DFT results

Crystal & Symmetry & System & Theory & E_vac − E_CBM [eV] \\
\hline
PbHfO3 & P21/m & (010) surface, 5.1 Å film & DFT-PBEsol & 2.36 \\